Calculated properties

| crystal | case | functional | result |
|---|---|---|---|
| intermediate of the gas-phase ligand exchange Rh(EtCp)(cod) + Al(CH3)3 → Rh(CH3)(cod) + Al(EtCp)(CH3)2 | singlet, with both the old and the new bonds; cod: 1,5-cyclooctadiene | ωB97X-D3(BJ) | Rh-C distance (bond that the reaction breaks) 2.30 Å; Rh-C Mayer bond order (bond that the reaction breaks) 0.71; Al-C distance (bond that the reaction breaks) 2.15 Å; Al-C Mayer bond order (bond that the reaction breaks) 0.51; Rh-C distance (bond that the reaction forms) 2.18 Å; Rh-C Mayer bond order (bond that the reaction forms) 0.61 |
| intermediate of the gas-phase ligand exchange Rh(MeCp)(chd) + Al(CH3)3 → Rh(CH3)(chd) + Al(MeCp)(CH3)2 | singlet, with both the old and the new bonds; chd: 1,3-cyclohexadiene | ωB97X-D3(BJ) | Rh-C distance (bond that the reaction breaks) 2.32 Å; Rh-C Mayer bond order (bond that the reaction breaks) 0.80; Al-C distance (bond that the reaction breaks) 2.21 Å; Al-C Mayer bond order (bond that the reaction breaks) 0.44; Rh-C distance (bond that the reaction forms) 2.15 Å; Rh-C Mayer bond order (bond that the reaction forms) 0.68 |
| reactant complex of the gas-phase ligand exchange Rh(EtCp)(CO)2 + AlCl3 → RhCl(CO)2 + Al(EtCp)Cl2 | spin-zero state | ωB97X-D3(BJ) | Rh-C distance (bond that the reaction breaks) 2.19 Å; Rh-C Mayer bond order (bond that the reaction breaks) 1.97; Al-Cl distance (bond that the reaction breaks) 2.13 Å; Al-Cl Mayer bond order (bond that the reaction breaks) 1.09; Rh-Cl distance (bond that the reaction forms) 3.70 Å; Rh-Cl Mayer bond order (bond that the reaction forms) 0.03 |